Simulation summary

IrAl₂ intermetallic (No. 139) was studied in r2SCAN, where its volume equals 14.2 Å³ per atom.
ZnCu₂GeS₄ (No. 111) was studied in r2SCAN, where its energy of formation equals -0.17 eV per atom.
Within r2SCAN+U, FeRe₃O₁₂ (iron rhenium oxide) (No. 199) (remark: the magnetic order is undecided) is found to have a largest atomic moment of 4.04 μB and a magnetisation of 0.12 T.
Within PBEsol, Ag₂NiO₂ (silver nickel oxide) (No. 164) is found to have a net moment of 0.00 μB per atom.